crystal	space group	system	functional	remark	result
Al(C2H5)2F adsorbed on Al/Co-terminated CoAl(110)	-	-	optB88-vdW//rev-vdW-DF2	the same calculation in rev-vdW-DF2 missed its lab check; some starts fell apart, so it may be short-lived	adsorption energy (negative if bound) -1.80 eV; formation energy (against Al(s), CH4(g), HF(g) and H2(g)) -0.53 eV
HfO₂/SiO₂/(001) Si heterostructure	-	Si atom (bonded to 1 H at 1.53 Å, 1 O at 1.70 Å and 3 Si at 2.43 to 2.53 Å; bonded to the added H; 0.2 Å into the Si from the Si/SiO2 interface at the channel's upper face) at interstitial H (charge -1; 0.9 Å into the amorphous SiO2 from the Si/SiO2 interface at the channel's upper face) in a stack	r2SCAN ΔSCF on HSE06 geometries	atoms' shifts narrowly missed their lab check; one small model of the interface; the frozen core made Si's shifts 12% too large in test molecules	core-level Si 2p binding-energy shift (relative to the mean line inside the Si without the defect) 0.42 eV
the gas-phase reaction Al(CH3CH(CH3)O)(CH3)2 + Si(NH2)4 → Al(NHSi(NH2)3)(CH3CH(CH3)O)(CH3) + CH4	-	second reactant: a molecular model of an amino group; surface modeled: silicon nitride	ωB97M-V//ωB97X-D3(BJ)	-	Eckart tunneling factor at the highest transition state (100 °C) 3.1; Eckart tunneling factor at the highest transition state (200 °C) 2.1; Eckart tunneling factor at the highest transition state (300 °C) 1.7; Eckart tunneling factor at the highest transition state (400 °C) 1.5
Ru(0001) with a terrace F coverage of 1.0 nm⁻²	-	etch step *RuF4 + *F → RuF5(g) (the Ru is an adatom, and takes F from the terrace), lateral cell area of 1.01 nm²	r2SCAN+rVV10	not checked against measurements	reaction energy (to the adsorbed product in its lowest form found) 0.39 eV
the gas-phase dissociation Ta(NtBu)H → Ta(NtBu) + H	-	-	PBE0-D3(BJ)//ωB97X-D3(BJ)	not checked against measurements; a ground state's spin is unsure; lacks the spin-orbit correction	bond dissociation energy at 0 K 2.74 eV
interstitial O in amorphous In-Zn oxide (In:Zn = 1:1)	-	at a site where it rests at charge 0 as a peroxide ion, with O bonded to Zn at 2.04 Å, In at 2.19 Å, In at 2.21 Å, and O bonded to Zn at 2.16 Å, In at 2.23 Å	DFT (r2SCAN)	a learned potential made the glass; not checked against measurements, and a related check on crystals missed; a single hole may be bound too weakly; one site in one model	transition level below conduction band (0/-1) 0.58 eV; transition level above valence band (0/-1) 0.29 eV
theta-Al2O3	C2/m	Mg on Al's site next to interstitial H, in its lowest form at each charge	hybrid DFT (HSE06)	the supercell may bias an open shell's anisotropy; not checked against measurements	lowest principal value of the elastic dipole (positive if it expands the crystal) (charge +1, Fermi level at the valence band top) 3.3 eV; middle principal value of the elastic dipole (positive if it expands the crystal) (charge +1, Fermi level at the valence band top) 11.5 eV; highest principal value of the elastic dipole (positive if it expands the crystal) (charge +1, Fermi level at the valence band top) 15.0 eV
α-quartz O₂Si	-	complex formed by oxygen-site carbon and oxygen-site carbon (CO–CO), charge -1, spin 1/2, about C1 symmetry, nucleus: C with 1 C at 1.48 Å and 2 Si at 1.80 to 1.82 Å, part of the defect, 1.48 Å from the atom with the most spin	r2SCAN on HSE06 geometries	-	net spin on the atom (in its Voronoi cell) 0.365 electrons
*COH → *CO + *H over Mo(111)	-	-	rev-vdW-DF2	not checked against measurements	reaction energy (each species adsorbed separately) -0.92 eV
isolated slab with 8 metal-atom layers built from bulk P21/c Hf₀.₅Zr₀.₅O₂ in the (111) orientation	-	lateral cell dimensions optimized, areas counted as cut, Hf and Zr on alternating atomic planes, nothing adsorbed	r2SCAN+rVV10	not checked against measurements	mean bond length of O bound to 2 cations (at the face with the higher vacuum level) 1.99 Å; mean Bader charge of O bound to 2 cations (at the face with the higher vacuum level) -1.26 e; mean bond length of O bound to 3 cations (at the face with the higher vacuum level) 2.14 Å; mean Bader charge of O bound to 3 cations (at the face with the higher vacuum level) -1.33 e; mean bond length of O bound to 4 cations (at the face with the higher vacuum level) 2.20 Å; mean Bader charge of O bound to 4 cations (at the face with the higher vacuum level) -1.34 e
amorphous InGaZnO4	-	Zn atom (bonded to 5 O; 2.71 Å from the defect) at interstitial H (charge -1; as H on metal; nearest metals Zn at 1.7 Å, Ga at 1.8 Å, Zn at 2.7 Å, Ga at 2.9 Å and Zn at 3.0 Å)	HSE06 on r2SCAN geometries	such values missed their lab check; a learned potential made the glass; usually not the lowest form at this charge; the sign means little, as η is near 1	quadrupole coupling C_Q of ⁶⁷Zn -19.0 MHz
2×1-reconstructed Si(100) with both atoms of each dimer terminated by one H apiece	-	reaction [C4H9O3P]H* + HfCl4 → [C4H9O3P]HfCl3* + HCl at a full inhibitor layer of butylphosphonic acid (bound by BuPO3H2 + H* → PC4H10O3* + H2; 5.1 per nm²), less one molecule per cell,, A = 1.18 nm², P = 10 Pa	transition-state theory on r2SCAN+rVV10	not checked against measurements; from a constrained structure, not a true saddle; the products lie above the transition state; with estimated vibrations	Arrhenius activation energy of the reaction from the adsorbed state (250 °C) 1.09 eV; log10 of the prefactor of the reaction from the adsorbed state in s⁻¹ (250 °C) 13.1; log10 of the rate constant of the reaction from the adsorbed state in s⁻¹ (250 °C) 2.6; log10 of the reaction probability per collision (250 °C) -5.5
one carbon atom incorporated in MnP-type RhSi at the silicon lattice site 2.6 Å below the (011) surface terminated by silicon	-	lattice parameters b < a < c	r2SCAN+rVV10 on rescaled rev-vdW-DF2 geometries	the same calculation in rev-vdW-DF2 missed its lab check on pure metals	substitution energy (C taken from gaseous CH4 minus 2 H2, Si returned to solid Si) 4.90 eV; segregation energy (from the like site 4.2 Å deep, negative if this site is favored) -0.38 eV
gas-phase dissociation SbH2(OEt)⁻ → SbH(OEt)⁻ + H	-	-	ωB97M-V//ωB97X-D3(BJ)	not checked against measurements	dissociation energy at 0 K 1.53 eV
an O vacancy with added H near the interface of amorphous SiO2 on amorphous InGaZnO4 (model 2)	-	1.7 Å into the amorphous SiO2 from interface 1	DFT (r2SCAN)	one site in one model; the passivant doesn't stay bonded at the defect; includes a wider rearrangement of the stack; an unsure charge correction; not checked against measurements	binding energy (positive if bound) relative to interstitial H 5.0 Å into the amorphous SiO2 (Fermi level at the CBM of amorphous InGaZnO4) 1.40 eV
HF-mediated Ge–O bond breaking with H₃O⁺ participation in the oxidized-SiGe model compound Ge(OH)₃-OSi(OH)₃ in water	-	1 M pre-complexed etchant, +3 explicit H2O, associative route	ωB97M-V/SMD//B3LYP-D4	this method missed its lab check	electronic energy of the reactant complex relative to the separated reactants -57.6 kJ/mol; electronic energy of the first transition state relative to the separated reactants (Ge-F forms and H transfer) -45.8 kJ/mol; electronic energy of the first intermediate relative to the separated reactants (adduct) -69.6 kJ/mol; electronic energy of the second transition state relative to the separated reactants (H transfer) -66.2 kJ/mol; electronic energy of the second intermediate relative to the separated reactants (adduct) -72.9 kJ/mol; electronic energy of the third transition state relative to the separated reactants (Ge-O breaks) -61.9 kJ/mol
monoclinic HfO₂ (P21/c)	-	pinned to the (111) surface mesh of the polar phase at +2% biaxial strain, own lowest-energy film orientation	HSE06 on r2SCAN+rVV10 geometries	not checked against measurements	highest filled level relative to the polar Pca21 film's (aligned at the anions) -0.16 eV; lowest empty level relative to the polar Pca21 film's (aligned at the anions) -0.33 eV
CuAl2	I4/mcm	free-standing 1.84 nm thick (110) film, 17 atomic layers, both faces Al-terminated and cut 1.35 Å above the next Al layer, with 4.9 F atoms/nm² adsorbed in an ordered layer on the top face	PBEsol on rescaled r2SCAN geometries	not checked against measurements	adsorption energy per F atom (against ½ F2, negative if bound, without zero-point energy) -4.58 eV
isolated neutral Ca–Nb diatomic system	-	lowest state identified, spin-unrestricted SCF	scalar-relativistic CCSD(T)	less sure, as one determinant describes the pair poorly; unlike r2SCAN's	net number of unpaired spins (2 Å apart) 1
gas-phase dissociative ionization e⁻ + Ru(PhEt) → Ru⁺ + PhEt + 2 e⁻	-	PhEt: ethylbenzene	B2GP-PLYP-D3(BJ)//ωB97X-D3(BJ)	not checked against measurements; an atom's spin-orbit lowering may be too small	thermochemical threshold energy at 0 K 9.30 eV
adsorbate-free Au(111) surface	-	ordered monolayer of the thiol C12H10S (R-SH → RS* + ½ H2, R = biphenyl-4-yl), packing density 3.43 molecules/nm², 1 per supercell	r2SCAN+rVV10 on rev-vdW-DF2 geometries	this kind of calculation missed its lab check; without the metal adatoms that real thiolates bind; such changes were mostly too negative; without the herringbone reconstruction	change in work function on coating -1.12 eV
boundary of a (224̄1) twin in WC (structure type WC)	-	-	DFT (PBEsol)	not checked against measurements	grain boundary energy 4.205 J/m²
NTi	Fm3̄m	compression ∥ [111], all other σij = 0	DFT (r2SCAN)	-	transverse strain (along [1-10], at 21% compressive strain) 8.2 %; transverse strain (along [1-10], at 22% compressive strain) 8.9 %
monolayer SnSe in the SnS structure	-	biaxially strained by +2%, initialized in a polar state and then relaxed	DFT (r2SCAN)	not checked against measurements	valence band maximum relative to the vacuum above -4.947 eV; conduction band minimum relative to the vacuum above -3.228 eV